DFT results

LDA run on orthorhombic PtNO2F6 (Cmmm, No. 65), P = 3 GPa finished: electronic density of states near the Fermi level (within about 0.2 eV) = 0.716 states/eV per atom, spin polarisation in the vicinity of the Fermi level = -49.52 %, highest spin moment of any atom = 0.420 μB
r²SCAN+rVV10 run on tetragonal TaNbMn2 intermetallic (P4/mmm, No. 123) finished: electronic density of states near the Fermi level (within about 0.2 eV) = 0.270 states/eV per atom, Fermi velocity averaged over the Fermi surface = 5.250 10⁵ m/s
TM run on rhombohedral tantalum oxide (TaO) (R-3m, No. 166), using the VO cell parameters finished: electronic density of states near the Fermi level (within about 0.2 eV) = 0.346 states/eV per atom, Fermi velocity averaged over the Fermi surface = 9.531 10⁵ m/s
GGA-PBEsol run on rhombohedral Co2PdSn4 intermetallic (R-3m, No. 166) finished: electronic density of states near the Fermi level (within about 0.2 eV) = 0.590 states/eV per atom
r²SCAN run on tetragonal silver mercury lead telluride (Ag2HgPbTe4) (I-42m, No. 121) finished: electronic density of states near the Fermi level (within about 0.2 eV) = 0.226 states/eV per atom
r²SCAN+rVV10 run on tetragonal PdFe8 intermetallic (I4/mmm, No. 139) finished: electronic density of states near the Fermi level (within about 0.2 eV) = 0.502 states/eV per atom, spin polarisation in the vicinity of the Fermi level = -53.73 %, highest spin moment of any atom = 2.932 μB
HSE run on Ti3W3Ge2Si (P-62m) finished: electronic density of states near the Fermi level (within about 0.2 eV) = 0.484 states/eV per atom
r²SCAN+D4 run on HgBiOTe (Cmme), at 1.5 GPa finished: electronic density of states near the Fermi level (within about 0.2 eV) = 0.609 states/eV per atom